BiInO3 in Pnma; r²SCAN; strongest infrared line 352 cm-1; strongest infrared line's intensity 882 km/mol; total infrared intensity 4799 km/mol; highest polar longitudinal frequency 594 cm-1
C12H16K2N12O16Zn in C2/m; r2SCAN+rVV10 and r2SCAN; strongest infrared line 3137 cm-1; strongest infrared line's intensity 8841 km/mol; total infrared intensity 60510 km/mol; highest polar longitudinal frequency 3490 cm-1
NbRhGe in F-43m; r²SCAN; strongest infrared line 243 cm-1; strongest infrared line's intensity 1583 km/mol; total infrared intensity 1601 km/mol; highest polar longitudinal frequency 290 cm-1
Sm4O4Se3 in Amm2; r²SCAN; strongest infrared line 347 cm-1; strongest infrared line's intensity 2266 km/mol; total infrared intensity 7889 km/mol; highest polar longitudinal frequency 533 cm-1